First-principles data

- amorphous SiO2 surface with an OH density of 4.1 nm⁻², reaction [C5H9O2]* + Ru(tmm)(CO)3 → [C5H9O2]Ru(tmm)(CO)2* + CO (Ru(tmm)(CO)3 = tricarbonyl(trimethylenemethane)ruthenium) at a full inhibitor layer of pivalic acid (bound by tBuCOOH + OH* → C5H9O2* + H2O; 2.8 per nm²), lateral cell area: 1.45 nm²: rev-vdW-DF2//r2SCAN+rVV10 (remark: not checked against measurements; an unconfirmed saddle; one patch of a glass that a learned potential made; the slab has a lower form) ETS relative to the separated reactants 1.57 eV, transition-state energy relative to the adsorbed state 2.12 eV